- [1-100](22-41) STGB of hcp Re: r2SCAN meta-GGA (remark: not checked against measurements) single-crystal cleavage work parallel to the boundary planes 7.02 J/m2
- (101)[010] symmetric tilt grain boundary in θ-CuAl2: r2SCAN meta-GGA (remark: not checked against measurements) single-crystal cleavage work parallel to the boundary planes 2.44 J/m2